DFT results

| crystal | system | theory | residual As vacancy count | residual Ga vacancy count | residual In vacancy count | residual misplaced atom count (interstitial, shifted or anti-site) | number of atoms that replaced another atom of the same element | final PKA displacement [Å] |
|---|---|---|---|---|---|---|---|---|
| ordered In0.5Ga0.5As | primary knock-on arsenic atom, CuAu-ordered zinc blende lattice, site with 2 Ga and 2 In neighbours, 144-atom simulation cell at 0 K, 11.9 eV recoil launched about 3° from [-1-1-1] and 2° from the nearest bond direction, its line passing 0.1 Å from the In atom 2.6 Å in front, single trajectory | r²SCAN molecular dynamics | 0.00 | 0.00 | 1 | 1 | 0.00 | 0.4 |